Computed values

Calculations on a neutral H interstitial in tetragonal RuCuAl3 in I4mm, No. 107 (25 atoms/cell) with DFT (r2SCAN) yield a greatest distance moved by any host atom of 0.282 Å.